formula  space group  functional  result
As2B4GaP2Sb  #1  PET-OMAD-S (machine-learned potential)  G_Hill 87.82 GPa; polycrystalline Young's modulus (Hill) 212.3 GPa; largest normal-mode wavenumber at the simulation cell's Brillouin-zone center 720.5 cm^-1; ΔH_mix relative to GaB4P4Sb (I-4) and GaB4As4Sb (I-4) 1.732 meV/atom; Poisson's ratio (Hill) 0.209; theoretical Vickers hardness (H_v, empirical model) 13.26 GPa
BaCaO4  C2/m  GGA-PBEsol  largest normal-mode wavenumber at the simulation cell's Brillouin-zone center 943.5 cm^-1